DFT results

[HISS] O dangling bond (backed by two Hf) with F in place of the O near the interface of amorphous HfO2 on monolayer WS2, 1.4 Å from interface 2 on the amorphous HfO₂ side (remark: one site in one model; shallow levels aren't counted): stable charge state across the band gap of monolayer WS₂ = 0.00 e